the transition state of the gas-phase ligand exchange Ni(CH2CHCH2)Cp + SiCl(CH3)3 → NiCpCl + Si(CH2CHCH2)(CH3)3 (triplet path) was studied in ωB97X-D3(BJ), where its Ni-C distance (breaking bond) equals 2.13 Å, its Ni-C Mayer bond order (breaking bond) equals 1.26, its Si-Cl distance (breaking bond) equals 2.36 Å, its Si-Cl Mayer bond order (breaking bond) equals 0.58, its Ni-Cl distance (forming bond) equals 2.34 Å and its Ni-Cl Mayer bond order (forming bond) equals 0.52.
Interstitial H in zinc-blende InP (F-43m) (charge 0, spin 1/2, about C3v symmetry, nucleus: In with 4 P at 2.54 to 2.57 Å and 1 H at 2.77 Å, 4.22 Å from the atom with the most spin, mean of 3 alike) was studied in DD-PBE0 on HSE06 geometries (remark: this charge is never the stable one), where its net spin on the atom (in its Voronoi cell) equals 0.016 electrons.
Co_6/ML-MoTe$_{2}$ (ML = monolayer) (lowest-energy flat-lying configuration) was studied in r2SCAN+rVV10 (remark: the flat form isn't level), where its shortest Co-Co distance within the cluster equals 2.28 Å, its shortest distance to a surface Te atom equals 2.46 Å, its net Bader charge on the cluster equals 0.33 e, its net Hirshfeld spin moment on the cluster equals 11.7 μB and its adhesion energy against the free cluster frozen in this shape (positive if bound) equals 4.45 eV.
A loss peak (mostly the O-H stretch of weakly hydrogen-bonded OH bonded to Si; the lower in wavenumber of 2 such) in the infrared difference spectrum (after less before, reacting groups only, field normal to the surface, 20 cm-1 line width) of the step O-HfI3* + H → O-HfI2* + HI (earlier: HfI4 binds at O-H and loses I as HI) on α-cristobalite SiO$_{2}$(101) with a single-silanol density of 4.9 nm⁻² (slab model with a cell area of 1.6 nm²) was studied in r2SCAN+rVV10 (remark: such values missed their lab check in r2SCAN+rVV10; the product may have lower forms), where its harmonic wavenumber equals 3617 cm-1.
the gas-phase ion-pair formation e⁻ + Zr(vinyl)(NMe2)3 → Zr(NMe2)3⁺ + C2H3⁻ + e⁻ was studied in B2GP-PLYP-D3(BJ)//ωB97X-D3(BJ) (remark: not checked against measurements), where its thermochemical threshold energy at 0 K equals 8.11 eV.
A hydroxyl's H at an O vacancy holding two H (charge +2) in In-Zn-O in the amorphous phase (In:Zn at. ratio 1:5) was studied in HSE06 on r2SCAN geometries (remark: such values missed their lab check, which had only other elements; a learned potential made the glass; some sites include a lasting rearrangement of the glass), where its size of the quadrupole coupling C_Q of ²H (mean over 6 sites) equals 0.201 MHz, its size of the quadrupole coupling C_Q of ²H (lowest of 6 sites) equals 0.139 MHz, its size of the quadrupole coupling C_Q of ²H (highest of 6 sites) equals 0.281 MHz and its scatter (1σ) of the size of the quadrupole coupling C_Q of ²H (over 6 sites) equals 0.056 MHz.
The etch step (*Si)Si(OH)3 + HF(g) → *SiH + SiF(OH)3(g) (HF breaking the last Si-Si back bond; once the site has reacted with 2 H2O) on H-terminated Si(110) (one H per surface Si atom) (lateral cell size: 1.25 nm²) was studied in HSE06-D3(BJ)//r2SCAN+rVV10 (remark: r2SCAN+rVV10 missed its lab check on barriers), where its activation barrier (from the adsorbed state) equals 1.69 eV and its transition-state energy (relative to the separated reactants) equals 1.23 eV.
Within LAK on r2SCAN geometries, an In atom (bonded to 6 O; 3.58 Å from the defect) at an O vacancy holding one H (charge -1; as H on metal; the missing O was bonded to 2 Ga and 2 Zn; nearest metals Ga at 1.6 Å, Zn at 1.7 Å, Zn at 2.0 Å, Ga at 2.5 Å and Zn at 3.4 Å) in InGaZnO$_{4}$ quenched into the amorphous state at 3 K ps⁻¹ (remark: such values missed their lab check, which had only other elements; a learned potential made the glass; it may ionize in a larger cell; metals trap two of the electrons, and in HSE06 such forms are almost never as stable as charge +1) is found to have a quadrupole coupling C_Q of ¹¹⁵In of 150 MHz.
Within r2SCAN+rVV10, a shorted metal/ferroelectric/metal capacitor with a tetragonal BaTiO$_{3}$ (001) film (space group P4mm) between a SrO-ended SrRuO$_{3}$(001) bottom contact and a Pd(001) top contact (17 cation planes thick, ending in TiO2, cubic perovskite SrRuO3 and fcc Pd strained to fit the film, abrupt single-domain model) (remark: not checked against measurements) is found to have a lower principal strain of the bottom electrode to fit the film (positive if tensile) of 1.2 %, a higher principal strain of the bottom electrode to fit the film (positive if tensile) of 1.2 %, a lower principal strain of the top electrode to fit the film (positive if tensile) of 1.7 % and a higher principal strain of the top electrode to fit the film (positive if tensile) of 1.7 %.
Within r2SCAN+rVV10//rev-vdW-DF2, the reaction Cu(cyclo[CH2CH2CHCHCH2CHCHCH])* → Cu* + cyclo[CH2CH2CHCHCH2CHCHCH]* on Al/Cu-terminated θ-CuAl2(101) (remark: this method puts whole depositions too far uphill) is found to have a reaction energy (each species adsorbed separately) of 0.03 eV.
Re on B's site in BN (F-43m) was studied in HSE06 hybrid DFT (remark: this charge state isn't settled), where its distance from the Re atom to its nearest neighbour, N (charge -1) equals 1.83 Å and its displacement of the Re atom from the lattice site (charge -1) equals 0.20 Å.
Within r2SCAN ΔSCF, a Ti atom (bonded to 1 O at 1.98 Å and 5 N at 2.03 to 2.18 Å; 2.9 Å from the defect's centre; in the electrode's outer plane) at N on O's site (0.7 Å outside the electrode's outer plane) in a stack of (010)-oriented monoclinic ZrO$_{2}$ between two (001)-oriented TiN electrodes with O added at an areal density of 5.5 nm⁻² (remark: atoms' shifts narrowly missed their lab check; one small model of the interface; includes a wider rearrangement of the stack; atoms move off their sites) is found to have a core-level Ti 2p3/2 binding energy (from the Fermi level, calibrated to one measured line) of 455.86 eV and a core-level Ti 2p binding-energy shift (relative to the mean line inside the electrode without the defect) of 0.81 eV.
Si-doped polar orthorhombic Hf$_{0.25}$Zr$_{0.75}$O$_{2}$ (Pca2₁) with Si on 3.12% of cation sites (fully relaxed, one Zr$_{24}$Hf$_{7}$SiO$_{64}$ SQS, uniform switching through the tetragonal P4_2/nmc structure) was studied in HSE06 on r2SCAN+rVV10 geometries (remark: not checked against measurements), where its switching barrier equals 11.9 meV per formula unit.
An O atom (neighbours Ga at 1.81 Å (which has 4 O), Ga at 1.92 Å (5 O), Zn at 1.94 Å (4 O)) in amorphous Ga-Zn oxide (Ga:Zn = 1:1) (defect-free, quenched sample 3, 1 eV broadening, energy scale calibrated to ZnO's measured peak) was studied in LAK with a full core hole on r2SCAN geometries (remark: such values missed their lab check; a learned potential made the glass), where its onset of the O K-edge absorption (where the cross-section reaches 0.25 Mb) equals 532.27 eV, its centroid of the O K-edge absorption (over 528 to 548 eV) equals 538.73 eV, its peak energy of the O K-edge absorption (1st of 3 peaks) equals 534.8 eV, its peak energy of the O K-edge absorption (2nd of 3 peaks) equals 536.6 eV and its peak energy of the O K-edge absorption (3rd of 3 peaks) equals 539.0 eV.
CuSbP$_{2}$S$_{6}$ (monolayer, CuInP$_{2}$S$_{6}$-type) (dipole-up state, relaxation started from a polar geometry) was studied in HSE06 on r2SCAN+rVV10 geometries (remark: not checked against measurements; another form is lower than the polar one), where its valence band maximum relative to the vacuum above (at 0.53 of the way from Γ to M) equals -6.143 eV and its conduction band minimum relative to the vacuum above (at K) equals -3.633 eV.
Within rev-vdW-DF2, the reaction Ti(N(CH3)2)2Cl* → Ti(N(CH3)2)2* + Cl* on Si/Ti-terminated C54-TiSi2(131) (axes a < b < c) (remark: the barrier may be too low, as DFT didn't follow the whole path) is found to have a Ti-Cl distance in the transition state (breaking bond) of 3.86 Å, a magnitude of the transition state's imaginary frequency (rigid slab) of 34 cm-1, a net Bader charge on the adsorbate in the transition state of -0.10 e and a zero-point correction to the forward barrier of -0.06 eV.
the reactant complex of the gas-phase protolysis NiCp2 + CH3SH → Ni(CH3S)Cp + CpH (triplet multiplicity) was studied in ωB97X-D3(BJ), where its entropy at 298 K and 1 bar relative to the separated reactants equals -122.2 J/(mol K), its total Hirshfeld charge on the first reactant's atoms equals 0.00 e and its net spin population on the first reactant's atoms equals 2.00.
gaseous Mo(CH3N(CH3)NH)(N(CH3)2)3 was studied in ωB97M-V//ωB97X-D3(BJ), where its ground-state spin multiplicity equals 1.
MoO$_{2}$Br$_{2}$(ads) → MoO$_{2}$Br(ads) + Br(ads) on Mo$_{3}$Si(110) (Si termination, Mo precoverage 17.7 nm⁻²) (periodic surface cell of 1.35 square nanometres) was studied in harmonic transition-state theory on RPBE//rev-vdW-DF2 (remark: may be too fast, as any rise to the separated fragments isn't counted), where its log10 of the reaction probability per collision from the gas (300 °C) equals 0.0.
Within HSE06 hybrid DFT, O-site C with added H close to the a-Al$_{2}$O$_{3}$/a-InGa$_{3}$Zn$_{2}$O$_{8}$ interface (5.9 Å deep in a-InGa$_{3}$Zn$_{2}$O$_{8}$, measured from interface 1) (remark: one site in one model) is found to have a net spin moment (charge state +3) of 0.00 μB.
V_O + N near the interface of a-Al$_{2}$O$_{3}$ on a-InGaZnO$_{4}$ (0.2 Å deep in a-InGaZnO$_{4}$, measured from interface 1) was studied in HISS (remark: one site in one model; shallow levels aren't counted; the defect moves or rebonds away from this site; includes a wider rearrangement of the stack; a more oxidized form may be more stable; its depth differs with its charge), where its stable charge with the Fermi level at the VBM of amorphous InGaZnO4 equals 5 e.
layered hexagonal ZnO with its layers held flat and S on 4.17% of the anion sites (no applied stress or strain, modeled with a Zn$_{48}$O$_{46}$S$_{2}$ cell) was studied in r2SCAN+rVV10, where its mean Bader charge of Zn equals 1.30 e, its mean Bader charge of O equals -1.31 e and its mean Bader charge of S equals -1.01 e.
An O atom (bonded to 4 In; 3.00 Å from the defect) at an O vacancy with one H 2.8 Å away (charge -1; as H on metal; the missing O was bonded to 3 In; the metals nearest to the vacant site are In at 1.4 Å, Zn at 2.0 Å, Zn at 2.4 Å, In at 2.5 Å and Zn at 3.2 Å) in In-Zn-O in the amorphous phase (In:Zn at. ratio 2:1) was studied in LAK on r2SCAN geometries (remark: such values missed their lab check; a learned potential made the glass; the structure isn't a minimum in HSE06; it may ionize in a larger cell; metals trap two of the electrons, and in HSE06 such forms are almost never as stable as charge +1), where its quadrupole coupling C_Q of ¹⁷O equals -1.94 MHz.
Within HSE06 on r2SCAN geometries, an In atom (bonded to 5 O and 1 H; to 6 O without the defect; 1.97 Å from the defect) at an O vacancy holding one H (charge -1; as H on metal; the missing O was bonded to 4 In; nearest metals In at 2.0 Å, In at 2.1 Å, In at 2.3 Å, In at 2.4 Å and In at 3.8 Å) in In-Ga-O in the amorphous phase (In:Ga at. ratio 1:1) (remark: such values missed their lab check, which had only other elements; a learned potential made the glass; it may ionize in a larger cell; metals trap two of the electrons, and in HSE06 such forms are almost never as stable as charge +1) is found to have a quadrupole coupling C_Q of ¹¹⁵In of -266 MHz.